First-principles data

LAK predicts that ReS6Se2W3 (#156) (remark: doubtful: it includes the strain energy of another functional's geometry) has an energy of mixing from W2S3Se and Re2S3Se in the P3m1 structure of -7.965 meV/atom.

PBE+D3(BJ) predicts that ReS3SeW (#156) (remark: doubtful: the cell and its end members may not have kept one structure) has an energy of mixing from W2S3Se and Re2S3Se in the P3m1 structure of 24.72 meV/atom.